Simulation summary

crystal; system; functional; remark; 2D elastic constant C11 of one layer [N/m]; 2D elastic constant C12 of one layer [N/m]
a bilayer of MoSiGeN4 (N-Ge-N-Mo-N-Si-N from the bottom) on MoSiGeN4 (N-Si-N-Mo-N-Ge-N from the bottom) sliding from AbBcBbA BcCaCcB to AbBcBbA CaAbAaC stacking; sites lettered from the bottom, anions in capitals; DFT-LDA; not checked against measurements; 512.5; 159.6